## AuRbBr4 (space group P21/c, monoclinic), (001)-oriented surface, 13.1 Å thick film
PBEsol results
electron affinity: 5.2 eV

## Ti4BaS8 (space group R-3m, rhombohedral), selenium atom occupying a sulfur lattice site (site 1 of 2), x_Se = 3.12%
WC results
density of states within about 0.4 eV of the Fermi level: 0.515 states/eV per atom

## AuMn2C (space group R-3m, rhombohedral)
WC results
density of states within about 0.2 eV of the Fermi level: 0.616 states/eV per atom
mean Fermi velocity: 2.954 10⁵ m/s
spin polarisation near the Fermi level: -18.20 %
largest spin moment on one atom: 2.407 μB

## ZnCd2Te3 (space group Pm, monoclinic), neutral missing zinc atom (site 1 of 2), relative to the pure elements, supercell of 24 atoms
HSE06 results
remark: doubtful: it includes the strain energy of another functional's geometry
formation energy: 3.3 eV

## CaSr2BaTe4 (space group P2/m, monoclinic), selenium atom occupying a tellurium lattice site (next to 1 Ba, 2 Ca and 3 Sr), sublattice concentration 1/16
r2SCAN+D3(BJ)-ATM results
calculated widest gap near the Fermi level: 2.005 eV
calculated gap between filled and empty levels: 2.005 eV

## Sc5Si3 (space group P63/mcm), Hf substituting for Sc (8-fold site), 1 in 30
PET-MAD-S 1.6 (machine-learned potential) results
substitution energy: 0.3 eV

## PtMgAs (space group F-43m, cubic), (110)-oriented surface, 8.6 Å thick film
HSE06 results
remark: doubtful: it includes the strain energy of another functional's geometry
surface energy: 0.9 J/m²

## Ac2SiBr2 (space group P-3m1, trigonal), nanosheet, layer count 1
r2SCAN+D3(BJ)-ATM results
cleavage energy: 0.2 J/m²